formula	case	functional	remark	result
hydroxylated (101) face of α-cristobalite SiO₂ with 4.9 OH nm⁻² present as single silanols	band of the O-H stretch of hydrogen-bonded OH bonded to Si and Zr (one mode per cell) at the reacting site after the step O-SiMe3* + ZrCl4 → O-ZrCl3* + SiMe3Cl (earlier: SiMe3(NMe2) binds at O-H and loses NMe2 as HNMe2), 1.6 nm² cell	r²SCAN+rVV10	not checked against measurements; the product may have lower forms	infrared intensity (per cell, field normal to the surface) 0.0 km/mol
hydrogen-passivated germanium (110) surface outside the reaction site	reaction F* + H* → HF(g) (recombinative desorption) at two top atoms that face each other across a trough (Ge-F and Sn-H), 1.36 nm² cell	HSE06-D3(BJ)//r²SCAN+rVV10 with a ωB97M-V cluster correction	not checked against measurements	reaction energy (to the separated products) 2.16 eV; reaction energy (to the adsorbed products, before desorption) 1.31 eV; desorption energy of the gaseous product 0.85 eV
ABC thermal ALD process for Ir on Ir(100) (A = Ir(C₂H₄)₂(acac), B = O₂, C = H₂)	doses: 10 Pa for 2 s then 100 Pa for 10 s then 100 Pa for 10 s, with 5 s purges, acac: acetylacetonate	a mean-field microkinetic model on optB88-vdW//rev-vdW-DF2 (worse than guessing on published processes)	this model missed its lab check; the precursor already loosens a ligand as it lands; the model has no sink for the precursor's carbon, so any that stays limits growth; no sign that the precursor is stable; near this end, the outcome rests on a by-product's vapour pressure, which is very unsure; near this end, etching may be this functional's error	highest temperature of the ALD window (scanned from 50 to 400 °C) 375 °C
Mg at the Σ3(110) twist GB in bcc Mo	1.19 solute atoms per nm²	PBEsol	the same calculation in r2SCAN missed its lab check; the solute's site lies off the boundary plane	segregation energy from its most stable site in bulk Mo (negative if bound) (most stable site) 0.07 eV